DFT results

KGdCuO$_{3}$ [C2/m] by HSE06 -> computed E$_{gap}$ 3.53 eV
C$_{9}$H$_{12}$N$_{2}$O$_{2}$S [P2$_{1}$] by r2SCAN+rVV10 -> computed E$_{gap}$ 4.38 eV